{"formula": "Zn₄SSe₃", "sg": "I4̄2m", "case": "uniaxial strain ∥ [001]: +1%", "xc": "r²SCAN", "lowest optical phonon at the zone centre (negative if imaginary) [cm⁻¹]": 75.70, "mean electronic relative permittivity": 6.162, "long-wavelength refractive index (mean over directions)": 2.482, "birefringence (extraordinary less ordinary index)": 0.011}